1. amorphous In-Ga mixed oxide with a molar In-to-Ga ratio of 1:5, Ga atom (bonded to 4 O; 3.45 Å from the defect) at interstitial H (charge -1; as H on metal; nearest metals In at 1.8 Å, In at 2.0 Å, Ga at 2.8 Å, Ga at 2.8 Å and In at 3.2 Å): LAK on r²SCAN geometries (remark: such values missed their lab check; a learned potential made the glass; usually not the lowest form at this charge; includes a lasting rearrangement of the glass; the sign means little, as η is near 1) ⁷¹Ga quadrupole coupling constant (C_Q) 18.4 MHz
2. amorphous Ga-Zn mixed oxide with a molar Ga-to-Zn ratio of 2:1, Ga atom (bonded to 4 O at 1.80 to 1.87 Å), quenched structure 5, no defects: HSE06 on r²SCAN geometries (remark: such values missed their lab check; a learned potential made the glass) ⁷¹Ga quadrupole coupling constant (C_Q) -14.8 MHz